First-principles data

crystal & system & method & remark & binding energy (positive if bound) relative to interstitial H 5.1 Å into the GaN (Fermi level at the VBM of GaN) [eV] & binding energy (positive if bound) relative to interstitial H 5.1 Å into the GaN (Fermi level at mid-gap of GaN) [eV] & binding energy (positive if bound) relative to interstitial H 5.1 Å into the GaN (Fermi level at the CBM of GaN) [eV] \\
\hline
an N dangling bond (backed by three Ga) with added H near the interface of Al2O3 on GaN(0001) & 1.2 Å into the GaN from interface 2, the N face, (000-1), of GaN against Al2O3 & r²SCAN & one site in one model; a lower structure may be missing; not checked against measurements & 2.23 & 2.98 & 2.75 \\